[DFT-PBE] HgMgSeTe (P4/mmm, #123): formation energy = -0.51 eV per atom
[DFT-PBEsol] PbCd₅S₃Se₃ (Cm, #8): formation energy = -0.53 eV per atom
[DFT-r2SCAN] GaAl₂N₃ (Cm, #8), Cm order with 39% unlike pairs: formation energy = -1.30 eV per atom
[r2SCAN+D3(BJ)] ordered GaTe₀.₅Se₀.₅ (P3̄m1, #164) (remark: doubtful: it includes the strain energy of another functional's geometry): formation energy = -0.52 eV per atom
[MACE-MPA-0+D3(BJ) (machine-learned potential)] HfGeO₄ (Pmn2₁, #31): formation energy = -2.77 eV per atom
[PET-MAD-S 1.6+D3(BJ) (machine-learned potential)] Ga4TeSeS2 (P3m1): formation energy = -0.65 eV per atom
[PET-OMat-S (machine-learned potential)] ordered Ga₀.₅Al₀.₅P (R3m, #160): formation energy = -0.52 eV per atom
[rVV10] Cu2SnSiO4 (P-3m1) (remark: doubtful: it includes the strain energy of another functional's geometry): formation energy = -0.99 eV per atom